Computed values

At the rev-vdW-DF2 level, MnNiSeS (space group Pmm2, No. 25) (1/1 superlattice) shows a formation energy of -0.46 eV per atom. According to hybrid DFT (HSE06), Cr4AsP (space group P4/nmm, No. 129) (2/2 superlattice) (remark: not the ground state) has a density of states within about 0.4 eV of the Fermi level of 0.320 states/eV per atom, a spin polarisation near the Fermi level of -42.90 % and a largest spin moment on one atom of 3.355 μB.